Computed values

[DFT-PBEsol] wurtzite GaN with Gd on 16.7% of the cation sites, (0001) film at -2% biaxial strain, one quasi-random Ga40Gd8N48 cell, single domain (remark: not checked against measurements): stress-form piezoelectric constant (e33) = 0.74 C/m², stress-form piezoelectric constant (e31) = -0.64 C/m², stress-form piezoelectric constant (e15) = -0.47 C/m², effective e31 of a clamped film = -0.92 C/m²
[r²SCAN+rVV10] O-substituted wurtzite Ga₀.₇₅Sc₀.₂₅N (anion-site fraction 12.5%) with compensating cation vacancies (cation-site fraction 4.17%), stress-free, one quasi-random Ga34Sc12N42O6 cell, single domain (remark: not checked against measurements): stress-form piezoelectric constant (e33) = 1.51 C/m², stress-form piezoelectric constant (e31) = -0.42 C/m², stress-form piezoelectric constant (e15) = -0.24 C/m², effective e31 of a clamped film = -1.09 C/m²
[r²SCAN+rVV10] polar orthorhombic (Pca21) Hf0.5Zr0.5O2 with In on 12.5% of the cation sites and compensating vacancies on 3.12% of the O sites, stress-free, one quasi-random Hf14Zr14In4O62 cell, single domain, axis 1 the long one and 3 along the polarization as counted from fluorite (remark: not checked against measurements; functionals disagree widely): stress-form piezoelectric constant (e33) = -0.45 C/m²
[r²SCAN+rVV10] wurtzite AlN with Ca on 16.7% of the cation sites and Zr on 16.7% of the cation sites, (0001) film at -1% biaxial strain, one quasi-random Al32Ca8Zr8N48 cell, single domain (remark: not checked against measurements): stress-form piezoelectric constant (e33) = 1.60 C/m², stress-form piezoelectric constant (e31) = -0.82 C/m², stress-form piezoelectric constant (e15) = -0.42 C/m², effective e31 of a clamped film = -1.63 C/m²
[DFT (LDA)] Si-doped wurtzite Al₀.₇₅Sc₀.₂₅N with Si on 6.25% of cation sites and charge-compensating vacancies on 2.08% of cation sites, (0001) film at +1% biaxial strain, one quasi-random Al32Sc12Si3N48 cell, single domain (remark: not checked against measurements): stress-form piezoelectric constant (e33) = 2.82 C/m², stress-form piezoelectric constant (e31) = -0.61 C/m², stress-form piezoelectric constant (e15) = -0.23 C/m², effective e31 of a clamped film = -2.37 C/m²
[r²SCAN+rVV10] polar Pca2₁ HfO₂ containing Ca on 3.12% of cation sites together with compensating O-site vacancies on 1.56% of O sites, (001) film at +2% biaxial strain, one quasi-random Hf31CaO63 cell, single domain, axis 1 the long one and 3 along the polarization as counted from fluorite (remark: not checked against measurements): stress-form piezoelectric constant (e33) = -1.95 C/m², stress-form piezoelectric constant (e31) = -2.75 C/m², stress-form piezoelectric constant (e32) = -1.80 C/m², stress-form piezoelectric constant (e15) = -0.54 C/m², stress-form piezoelectric constant (e24) = 0.39 C/m²
[r²SCAN+rVV10] Hf-doped wurtzite ZnO with Hf on 2.08% of cation sites and charge-compensating vacancies on 2.08% of cation sites, stress-free, one quasi-random Zn46HfO48 cell, single domain (remark: not checked against measurements): stress-form piezoelectric constant (e33) = 1.58 C/m², stress-form piezoelectric constant (e31) = -0.57 C/m², stress-form piezoelectric constant (e15) = -0.49 C/m², effective e31 of a clamped film = -1.49 C/m²
[DFT-r2SCAN] wurtzite polymorph of GaN, (0001) film at -1% biaxial strain, single domain (remark: not checked against measurements): stress-form piezoelectric constant (e33) = 0.62 C/m², stress-form piezoelectric constant (e31) = -0.51 C/m², stress-form piezoelectric constant (e15) = -0.34 C/m², effective e31 of a clamped film = -0.66 C/m²
[DFT-r2SCAN] La,Ge-codoped polar orthorhombic (Pca2_1) Hf₀.₅Zr₀.₅O₂ with La on 6.25% and Ge on 3.12% of the cation sites and compensating vacancies on 1.56% of the O sites, stress-free, one quasi-random Zr15Hf14La2GeO63 cell, single domain, axis 1 the long one and 3 along the polarization as counted from fluorite (remark: not checked against measurements): stress-form piezoelectric constant (e33) = -1.13 C/m², stress-form piezoelectric constant (e31) = -1.56 C/m², stress-form piezoelectric constant (e32) = -1.31 C/m², stress-form piezoelectric constant (e15) = -0.18 C/m², stress-form piezoelectric constant (e24) = 0.71 C/m²
[r²SCAN+rVV10] wurtzite GaN with Ca on 6.25% of the cation sites and compensating vacancies on 2.08% of the N sites, stress-free, one quasi-random Ga45Ca3N47 cell, single domain (remark: not checked against measurements): stress-form piezoelectric constant (e33) = 1.08 C/m², stress-form piezoelectric constant (e31) = -0.41 C/m², stress-form piezoelectric constant (e15) = -0.31 C/m², effective e31 of a clamped film = -0.72 C/m²
[DFT-PBEsol] Ce-alloyed polar Pca2₁ HfO₂ with Ce on 6.25% of cation sites, (001) film at -3% biaxial strain, one quasi-random Hf30Ce2O64 cell, single domain, axis 1 the long one and 3 along the polarization as counted from fluorite (remark: not checked against measurements; functionals disagree widely): stress-form piezoelectric constant (e33) = -0.53 C/m²
[DFT-PBEsol] wurtzite Al0.83Sc0.17N with compensating vacancies on 2.08% of the cation sites and compensating vacancies on 2.08% of the N sites, stress-free, one quasi-random Al39Sc8N47 cell, single domain: stress-form piezoelectric constant (e33) = 2.17 C/m², stress-form piezoelectric constant (e31) = -0.64 C/m², stress-form piezoelectric constant (e15) = -0.29 C/m², effective e31 of a clamped film = -1.72 C/m²
[r²SCAN+rVV10] polar Pca2₁ ZrO₂ containing Pb on 3.12% of cation sites together with compensating O-site vacancies on 1.56% of O sites, stress-free, one quasi-random Zr31PbO63 cell, single domain, axis 1 the long one and 3 along the polarization as counted from fluorite (remark: not checked against measurements): stress-form piezoelectric constant (e33) = -1.55 C/m², stress-form piezoelectric constant (e31) = -1.68 C/m², stress-form piezoelectric constant (e32) = -2.04 C/m², stress-form piezoelectric constant (e15) = -0.25 C/m², stress-form piezoelectric constant (e24) = 0.70 C/m²
[r²SCAN+rVV10] polar orthorhombic (Pca21) HfO2 with Lu on 12.5% of the cation sites and compensating vacancies on 3.12% of the O sites, stress-free, one quasi-random Hf28Lu4O62 cell, single domain, axis 1 the long one and 3 along the polarization as counted from fluorite (remark: not checked against measurements): stress-form piezoelectric constant (e33) = -0.64 C/m², stress-form piezoelectric constant (e31) = -0.01 C/m², stress-form piezoelectric constant (e32) = -1.04 C/m², stress-form piezoelectric constant (e15) = 0.24 C/m², stress-form piezoelectric constant (e24) = 0.67 C/m²
[r²SCAN+rVV10] Al,Y-codoped polar orthorhombic (Pca2_1) Hf₀.₅Zr₀.₅O₂ with Al on 3.12% and Y on 3.12% of the cation sites and compensating vacancies on 1.56% of the O sites, stress-free, one quasi-random Hf15Zr15AlYO63 cell, single domain, axis 1 the long one and 3 along the polarization as counted from fluorite (remark: not checked against measurements): stress-form piezoelectric constant (e33) = -1.48 C/m², stress-form piezoelectric constant (e31) = -1.60 C/m², stress-form piezoelectric constant (e32) = -1.56 C/m², stress-form piezoelectric constant (e15) = -0.19 C/m², stress-form piezoelectric constant (e24) = 0.75 C/m²
[DFT-HSE06] Li-P co-doped wurtzite AlN with 4.17% Li and 4.17% P on the cation sites, stress-free, one quasi-random Al44Li2P2N48 cell, single domain (remark: not checked against measurements): stress-form piezoelectric constant (e33) = 1.53 C/m², stress-form piezoelectric constant (e31) = -0.60 C/m², stress-form piezoelectric constant (e15) = -0.31 C/m², effective e31 of a clamped film = -1.05 C/m²